Computed values

| Compound | Symmetry | Theory | Result | observed |
|---|---|---|---|---|
| InBeNaBr4 | P2_1/m, no. 11 | r2SCAN+rVV10 shifted to the HSE06 gap | index of refraction at 7° to the a-axis for a wavelength of 589 nm 2.00; nb(589 nm) 2.02; refractive index n for 589 nm light polarised almost normal to the a–b plane 2.07 | - |
| LiCmTe2 | R-3m | r2SCAN+rVV10 shifted to the HSE06 gap | refractive index at 589 nm (E ⊥ c) 3.56; nc(589 nm) 3.18 | - |
| AuCs2Br | P4/mmm, no. 123 | r2SCAN shifted to the HSE06 gap + spin-orbit coupling | refractive index at 589 nm (E ⊥ c) 2.29; nc(589 nm) 2.18 | - |
| Bi2Pd4Zr3Sb2 | I-42m, no. 121 | r2SCAN shifted to the HSE06 gap | refractive index at 589 nm (E ⊥ c) 5.37; nc(589 nm) 5.73 | - |
| LaAlO3 (lanthanum aluminate) | I4/mcm, no. 140 | r2SCAN shifted to the HSE06 gap | refractive index at 589 nm (E ⊥ c) 2.06; nc(589 nm) 2.07 | LaAlO3 (phase not stated): refractive index = 4.98 (at 299792 nm, at 1 THz) |
| Gd2Mo3O12 | Pba2 | r2SCAN shifted to the HSE06 gap | refractive index along the a axis at 589 nm 1.95; nb(589 nm) 1.95; nc(589 nm) 1.99 | refractive index = 1.848 (orthorhombic, class mm2, single crystal, at 633 nm, in the basal plane, 300 K), refractive index = 1.8142 (orthorhombic, single crystal, at 1064.2 nm, least principal value) |
| HgPbK2I4 | C2/m, no. 12 | r2SCAN shifted to the HSE06 gap + spin-orbit coupling | index of refraction at 15° to the a-axis for a wavelength of 589 nm 2.34; nb(589 nm) 2.41; principal refractive index at 589 nm (axis inclined 34° to c) 2.46 | - |
| Pa2SrCs2S7 | I4/mmm, no. 139 | r2SCAN+rVV10 shifted to the HSE06 gap | refractive index at 589 nm (E ⊥ c) 2.65; nc(589 nm) 2.67 | - |
| Sm2OS2 | P21/c | r2SCAN shifted to the HSE06 gap | index of refraction at 41° to the a-axis for a wavelength of 589 nm 2.43; nb(589 nm) 2.51; principal refractive index at 589 nm (axis inclined 32° to c) 2.51 | - |
| ScAg2Cs3Cl8 | P-3m1, no. 164 | r2SCAN+rVV10 shifted to the HSE06 gap | refractive index at 589 nm (E ⊥ c) 1.74; nc(589 nm) 1.80 | - |
| LaTl5Se4 | C2/m, no. 12 | r2SCAN+rVV10 shifted to the HSE06 gap | index of refraction at 5° to the a-axis for a wavelength of 589 nm 3.81; nb(589 nm) 3.93; refractive index n for 589 nm light polarised almost normal to the a–b plane 4.09 | - |
| Cr2Ra3H12 | P-3m1, no. 164 | r2SCAN shifted to the HSE06 gap | refractive index at 589 nm (E ⊥ c) 1.93; nc(589 nm) 1.91 | - |
| RhInMgO4 | P4_122, no. 91 | r2SCAN shifted to the HSE06 gap | refractive index at 589 nm (E ⊥ c) 2.25; nc(589 nm) 2.26 | - |
| SmPr2K3Se6 | C2/m, no. 12 | r2SCAN+rVV10 shifted to the HSE06 gap | RI (λ = 589 nm, ⊥ ab plane) 2.33; nb(589 nm) 2.52; refractive index along the a axis at 589 nm 2.52 | - |
| ordered Rb0.5Na0.5MgAs | P4mm, no. 99 | r2SCAN+rVV10 shifted to the HSE06 gap | refractive index at 589 nm (E ⊥ c) 2.94; nc(589 nm) 3.19 | - |
| Ba3IrC3N3 | P6_3/m, no. 176 | r2SCAN shifted to the HSE06 gap | refractive index at 589 nm (E ⊥ c) 3.27; nc(589 nm) 2.57 | - |